{"formula": "HCl-dosed m-ZrO2(-111), initially clean, at an uptake of 1.5 HCl nm⁻²", "case": "surface unit cell of 1.33 nm²", "xc": "r²SCAN+rVV10", "Ev of the slab relative to E_vac [eV]": -6.99, "slab EC relative to the vacuum level [eV]": -2.90}
{"formula": "NEt3 adsorbed on amorphous SiO2 with 4.1 F per nm²", "case": "non-dissociative adsorption, θ = 0.69 nm⁻²", "xc": "r²SCAN+rVV10", "remark": "one small patch, and a learned potential made the glass; the surface is metastable, as it has a lower form", "net atoms-in-molecules (Bader) charge on the adsorbate [e]": 0.04, "adsorption-induced vacuum level shift [eV]": -0.16}